Calculations on Cl diffusion along the Σ3 (111)[1-10] symmetric tilt grain boundary in fcc Cu with DFT (PBEsol) (remark: the same calculation in r2SCAN missed its lab check) yield a segregation energy, E_seg, with respect to the most stable bulk site in Cu (negative for attraction) of 0.00 eV.
With DFT (PBEsol), we obtain for gold diffusion along the CSL heterointerface of Cu(111) and N-terminated TaN(0001) in the WC structure (surface cell ratio 4:3, misorientation 30°, ε1 = -0.6% and ε2 = -0.6% in TaN) (remark: the same calculation in r2SCAN missed its lab check; an idealized interface) a segregation energy, E_seg, with respect to the most stable bulk site in Cu (negative for attraction) of -0.04 eV.
Calculations on F diffusion along the coincidence interface of Cu(111) with bcc Ta(110) (matched at 14:10 surface cells, rotated by 10.2°, Ta strained by 3.1% and -2.7%) with r2SCAN meta-GGA (remark: this method missed its lab check; an idealized interface) yield a segregation energy, E_seg, with respect to the most stable bulk site in Cu (negative for attraction) of -1.65 eV.
With RPBE, we obtain for S diffusion along the coincidence interface of Cu(001) with TiN(001) (surface cell ratio 13:9, misorientation 33.7°, ε1 = 1.5% and ε2 = 1.5% in TiN) (remark: the same calculation in r2SCAN missed its lab check; an idealized interface) a segregation energy, E_seg, with respect to the most stable bulk site in Cu (negative for attraction) of -1.26 eV.